First-principles data

CsYHgSe3 (space group Cmcm), +1.5% uniaxial strain along [010], other dimensions held by r²SCAN -> mean electron mass 0.27 m_e
ruthenium tetraphosphide (space group C2221) by PBEsol -> mean electron mass 0.33 m_e
B2PAs (space group I-42d), +0.8% uniaxial strain along [001] by TASK -> mean electron mass 0.28 m_e
C6H6GaIO2 (space group P-1) by LDA -> mean electron mass 2.86 m_e
ordered SrPb2O2Br0.5Cl1.5 (space group P1), (001) in-plane biaxial strain of -3% by rev-vdW-DF2 -> mean electron mass 0.56 m_e
ordered MgS0.625Se0.25Te0.125 (space group P3m1) by rMS-RPBEl -> mean electron mass 0.27 m_e
PbTi2SnO6 (space group Amm2), uniaxial strain ε = -1% along [100] by r²SCAN (remark: doubtful) -> mean electron mass 1.29 m_e
boron antimonide (space group P42/mnm), shear strain of +1.2% between the [110] and [001] directions by HSE06 -> mean electron mass 0.34 m_e
ordered Mg0.25Hg0.25Zn0.5Te (space group Ama2) by r²SCAN-L -> mean electron mass 0.10 m_e
ordered AlSeBr0.25Cl0.25I0.5 (space group P1), keeping the Al4Te4BrClI2 lattice by HSE06+D3 (remark: doubtful) -> mean electron mass 0.54 m_e
ordered Ba0.5Sr0.5SnBr6 (space group R-3m) by r²SCAN -> mean electron mass 0.34 m_e
spinel zinc gallium oxide, uniaxial strain ε = -0.8% along [001] by vdW-DF3-opt1 -> mean electron mass 0.23 m_e
C8H18N2Se4 (space group C2/m), keeping the C8H18N2S4 lattice by r²SCAN+D3(BJ) -> mean electron mass 1.39 m_e
lanthanum orthotantalate (space group Pbca), (001) in-plane biaxial strain of -1.2% by rev-vdW-DF2 -> mean electron mass 0.52 m_e
stannic sulfide (space group Fd-3m) by MN15-L -> mean electron mass 0.41 m_e
CO2-III (space group Cmce), +2.4% uniaxial strain along [100], other dimensions held by GLLB-SC -> mean electron mass 0.76 m_e
KNaZnCdSbP (space group P3m1) by r²SCAN -> mean electron mass 0.09 m_e
calcium pyroniobate (space group C2/m), +2% equibiaxial strain in (001), other strain components zero by r²SCAN (remark: doubtful) -> mean electron mass 2.24 m_e
Cu4ZnCdSi2S4Se4 (space group P1), -0.5% uniaxial strain along [010] by PBEsol -> mean electron mass 0.13 m_e
TlMnBr3 (space group Pm-3m) by EV93 -> mean electron mass 0.84 m_e
CsO2I (space group C2/c) by r²SCAN (remark: doubtful) -> mean electron mass 1.08 m_e
scheelite-type KTcO4 (space group I41/a), -0.8% biaxial strain in the (001) plane by PBEsol -> mean electron mass 2.52 m_e
MgPb3Sn2Te6 (space group P3m1) by vdW-DF2 (remark: doubtful) -> mean electron mass 0.18 m_e
CdMgSeTe (space group Pmn21) by HSE06 -> mean electron mass 0.16 m_e
phenyl cyanide (space group Pc) by r²SCAN+D3(BJ) -> mean electron mass 2.21 m_e
C4H9NO2Se (space group P-1), -0.5% uniaxial strain along [010] by HSE06+D3(BJ) (remark: doubtful) -> mean electron mass 1.94 m_e
Ba3RhC3N3 (space group P63/m) by r²SCAN -> mean electron mass 0.71 m_e
Cu2InBS4 (space group I-4) by TASK -> mean electron mass 0.29 m_e
Cs2Se5 (space group C2/m) by r²SCAN -> mean electron mass 0.47 m_e
C4HN5 (space group P21/c) by HISS -> mean electron mass 2.14 m_e
Hf4SnS6Se4 (space group P3m1), under 0.5 GPa by HSE06+D3 -> mean electron mass 0.51 m_e
neon (space group Fm-3m) by r²SCAN+D3(BJ) -> mean electron mass 0.76 m_e; vs measured: Ne (solid, Fm-3m): electron mass = 0.5 m_e (from Wannier series of methyl iodide impurity, impurity absorption spectra)